Simulation summary

compound  case  functional  remark  core-level N 1s binding-energy shift (relative to N bonded to 2 C and Hf in gaseous HfCp(NMe2)3) [eV]
bare monoclinic-phase HfO₂ (1̄11) substrate  N atom (bonded to 2 C and Hf, and to Hf of the surface; N-C 1.47 Å, N-Hf 2.28 Å, N-surface Hf 2.29 Å) of intact adsorbed HfCp(NMe2)3, at a coverage of 0.76/nm²  HSE06 ΔSCF on r²SCAN+rVV10 geometries  not checked against measurements  0.07